Relaxed structures from a DFT study of the gas-phase ligand exchange SiH2(CH3)(N(CH3)2) + Al(CH3)3 → SiH(CH3)2(N(CH3)2) + AlH(CH3)2

They can include metastable forms and fragments. Learned potentials proposed many of the starting structures.

The products' complex (1 Al, 6 C, 20 H, 1 N and 1 Si atoms, singlet), relaxed in ωB97X-D3(BJ):
29
pbc="F F F"
C 1.645 -1.435 -1.949
H 1.792 -0.774 -2.815
H 2.468 -2.169 -1.948
H 0.697 -1.98 -2.066
Si 1.684 -0.514 -0.336
H -1.159 -1.709 -0.58
H 2.885 0.374 -0.305
N 0.309 0.652 -0.225
C 0.132 1.339 -1.525
H -0.621 2.132 -1.423
H -0.223 0.625 -2.279
H 1.081 1.79 -1.867
C 0.562 1.653 0.834
H 0.768 1.148 1.787
H -0.331 2.283 0.968
H 1.419 2.296 0.572
Al -1.444 -0.337 0.224
C -1.503 -0.479 2.196
H -1.659 0.501 2.681
H -2.378 -1.097 2.471
H -0.63 -0.95 2.676
C -2.858 0.828 -0.522
H -2.88 0.882 -1.624
H -2.814 1.865 -0.141
H -3.841 0.432 -0.209
C 1.71 -1.653 1.129
H 1.736 -1.113 2.086
H 0.835 -2.318 1.125
H 2.619 -2.273 1.067

The reactants' complex (1 Al, 6 C, 20 H, 1 N and 1 Si atoms, singlet), relaxed in ωB97X-D3(BJ):
29
pbc="F F F"
C 0.66 -1.319 -2.39
H -0.13 -1.951 -1.963
H 0.195 -0.573 -3.05
H 1.32 -1.951 -3.007
Si 1.689 -0.528 -1.067
H 2.776 0.288 -1.683
H 2.3 -1.507 -0.145
N 0.77 0.635 -0.057
C 0.371 1.825 -0.84
H -0.271 2.472 -0.223
H -0.206 1.517 -1.721
H 1.255 2.399 -1.165
C 1.621 1.045 1.084
H 1.804 0.181 1.736
H 1.105 1.818 1.669
H 2.588 1.447 0.733
Al -0.942 -0.249 0.713
C -2.287 -0.093 -0.734
H -3.185 -0.662 -0.43
H -2.625 0.948 -0.882
H -1.998 -0.486 -1.723
C -0.321 -2.078 1.164
H -0.079 -2.736 0.312
H -1.143 -2.578 1.709
H 0.549 -2.097 1.845
C -1.362 0.889 2.28
H -1.412 1.97 2.054
H -2.367 0.614 2.65
H -0.673 0.762 3.133
